interstitial Si near the interface of HfO2/SiO2 on Si(001), 2.6 Å into the amorphous SiO2 from interface 1, the upper (001) face of Si against SiO2, bonded to 2 O at charge +2, bonded to 1 O + 2 Si at charge -2, Fermi level at the VBM of Si, against Si
functional: HSE06
remark: one site in one model; not checked against measurements
formation energy (q = +1): 2.56 eV